DFT results

## Ti2CO (R3m)
OFR2 results
D(E) averaged from about 0.2 eV below to about 0.2 eV above EF: 0.200 states/eV per atom
mean carrier speed at the Fermi energy: 2.757 10⁵ m/s